the gas-phase protonolysis TS for Ti(NH2)Br3 + NH3 → Ti(NH2)2Br2 + HBr (singlet path) was studied in ωB97X-D3(BJ), where its absolute frequency of the imaginary mode equals 541 cm⁻¹ and its q_Hirshfeld (first reactant fragment) equals -0.11 e.
Within ωB97X-D3(BJ), the transition state of the gas-phase protolysis Hf(OH)I3 + H2O → Hf(OH)2I2 + HI (singlet path) is found to have an absolute frequency of the imaginary mode of 533 cm⁻¹ and a q_Hirshfeld (first reactant fragment) of 0.04 e.
the transition state in the aqueous cleavage of the Ga-O bond of Ga(OH)F(H2O)-OGa(OH)2(H2O) (a cluster model of Ga2O3) by acid hydrolysis with H3O⁺ (3 further explicit waters, etchant at 1 mol/L, hydrolysis; at this point: Ga-O breaks) was studied in B3LYP-D4/C-PCM, where its imaginary-mode frequency ν_i (magnitude) equals 103 cm⁻¹.
Within ωB97X-D3(BJ), the gas-phase protonolysis TS for IrCl3 + H2O2 → Ir(OOH)Cl2 + HCl (triplet path) is found to have an absolute frequency of the imaginary mode of 644 cm⁻¹, a q_Hirshfeld (first reactant fragment) of 0.00 e and a summed atomic spin populations Σρ_spin of the reactant 1 fragment of 1.82.
the transition state of the gas-phase ligand exchange Rh(EtCp)(cod) + Al(CH3)3 → Rh(CH3)(cod) + Al(EtCp)(CH3)2 (singlet path, step 1 of 2; cod: 1,5-cyclooctadiene) was studied in ωB97X-D3(BJ), where its absolute frequency of the imaginary mode equals 114 cm⁻¹ and its q_Hirshfeld (first reactant fragment) equals 0.28 e.
the transition state of the gas-phase reaction Ru(cymene) + C6H5OH → RuH(OC6H5)(cymene) (singlet path; second reactant: a molecular model of a phenolic hydroxyl; surface modeled: an oxidised carbon mask, or a resist; cymene: p-cymene) was studied in ωB97X-D3(BJ) (remark: another of the model's groups binds in the highest saddle, which may lie too low), where its absolute frequency of the imaginary mode equals 1416 cm⁻¹, its d(Ru–C) of the shorter extra bond linking the two reactants equals 2.09 Å, its bond order (Mayer) of the shorter extra ruthenium–carbon bond joining the two reactants equals 0.44, its Ru···C separation in the longer of the additional bonds joining the reactants equals 2.27 Å, its Mayer bond order of the longer additional Ru-C bond between the two reactants equals 0.51 and its q_Hirshfeld (first reactant fragment) equals 0.23 e.
the gas-phase protonolysis TS for WO2(NH2)Cl + NH3 → WO2(NH2)2 + HCl (singlet path) was studied in ωB97X-D3(BJ), where its absolute frequency of the imaginary mode equals 500 cm⁻¹ and its q_Hirshfeld (first reactant fragment) equals -0.13 e.
Within ωB97X-D3(BJ), the transition state of the gas-phase abstraction Ir(Me-amd)(CO)2 + CH3 → Ir(CH3NC(CH3)NCH2)(CO)2 + CH4 (doublet path; Me-amd: N,N'-dimethylacetamidinate) is found to have an absolute frequency of the imaginary mode of 1561 cm⁻¹, a q_Hirshfeld (first reactant fragment) of 0.03 e and a summed atomic spin populations Σρ_spin of the reactant 1 fragment of 0.44.
Within ωB97X-D3(BJ), the transition state of the gas-phase protolysis SiH(N(CH3)2)3 + N2H4 → SiH(N(CH3)2)2(NHNH2) + HN(CH3)2 (singlet path) is found to have an absolute frequency of the imaginary mode of 1309 cm⁻¹ and a q_Hirshfeld (first reactant fragment) of 0.00 e.
Within ωB97X-D3(BJ), the transition state of the gas-phase protolysis Ir(acac)(CO)2 + (CH3)2NNH2 → Ir(CH3N(CH3)NH)(CO)2 + Hacac (singlet path; Hacac: acetylacetone (enol), acac: acetylacetonate) is found to have an absolute frequency of the imaginary mode of 92 cm⁻¹ and a q_Hirshfeld (first reactant fragment) of 0.07 e.
the transition state of the gas-phase ligand exchange ReCl5 + BH3 → ReHCl4 + BH2Cl (triplet path, step 2 of 2) was studied in ωB97X-V, where its absolute frequency of the imaginary mode equals 84 cm⁻¹, its q_Hirshfeld (first reactant fragment) equals -0.04 e and its summed atomic spin populations Σρ_spin of the reactant 1 fragment equals 2.01.
the transition state of the gas-phase ligand exchange PtH(MeCp)(CH3)2 + AlH3 → PtH2(MeCp)(CH3) + AlH2(CH3) (singlet path, step 2 of 2) was studied in ωB97X-D3(BJ), where its absolute frequency of the imaginary mode equals 112 cm⁻¹, its bond length d_Pt–Al of the additional bond between the two reacting species equals 2.62 Å, its Mayer bond order of the extra platinum–aluminum bond connecting the two reactant fragments equals 0.32 and its q_Hirshfeld (first reactant fragment) equals 0.14 e.